First-principles data

## Cu₂ZrTe₂S (C2/m, monoclinic)
r²SCAN results
root-mean-square displacement of Cu along one axis at 0 K: 0.050 angstrom
root-mean-square displacement of Zr along one axis at 0 K: 0.039 angstrom
root-mean-square displacement of Te along one axis at 0 K: 0.038 angstrom
root-mean-square displacement of S along one axis at 0 K: 0.051 angstrom

## BaSiS3 (C2/c)
HSE results
high-frequency dielectric constant: 3.89
refractive index (RI): 1.97
double refraction: 0.099
optical reflectivity at photon energies below E_g: 0.107
electronic polarizability α_e: 17.1 Å³ per formula unit